Calculated properties

TaNiP2 (210) in Pnma, #62, ISPIN = 1 by r2SCAN -> E_surf 1.6 J/m2